## Bi2In4Ba (1 0 0) [P42/mnm], 9.1-Å-thick slab
v2-sregTM results
remark: doubtful
DOS within ~0.2 eV of E_F: 0.344 states/eV per atom

## Ta4SeS11 [Pm]
r²SCAN+D3(BJ) results
threshold energy for strong absorption (10 per micrometer): 1.496 eV
reflectivity R(λ = 589 nm): 40.60 %
index of refraction at 589 nm: 4.281
extinction coefficient at 589 nm: 0.970
index of refraction at 193 nm: 1.988
extinction coefficient at 193 nm: 2.309

## ThSi2-type YSi2 [I41/amd], Ti substituting for Y, 1 in 10
r²SCAN-L results
DOS within ~0.4 eV of E_F: 0.458 states/eV per atom

## Zn3Au2Ni3 [P-4m2], Li substituting for Au (LiAu) (next to 4 Ni and 8 Zn), 25% Li-doped
r2SCAN meta-GGA results
length of lattice vector a: 3.716 Å
unit cell dimension c: 7.505 Å
average nearest-neighbor distance at the 12-coordinate dopant site: 2.633 Å
change in average atomic volume: -2.285 %

## Al2NbTa3Mo2C6 [Pm]
BEEF-vdW results
remark: doubtful: it includes the strain energy of another functional's geometry
formation energy from the elements: -0.2 eV atom⁻¹

## WVS2Se2 [P1]
rVV10 results
DOS within ~0.4 eV of E_F: 0.576 states/eV per atom

## AlWTi2 [P4/mmm], neutral Al vacancy (VAl), supercell of 32 atoms
r2SCAN meta-GGA results
DOS within ~0.4 eV of E_F: 0.711 states/eV per atom

## Cu2Cr3SbS8 [R-3m], Zn substituting for Cu, 1 in 4
HSE06 hybrid DFT results
DOS within ~0.4 eV of E_F: 0.043 states/eV per atom
degree of spin polarisation around E_F: -72.65 %
net spin magnetic moment per cell: 17 μ_B
maximum atom-resolved spin moment: 2.871 μ_B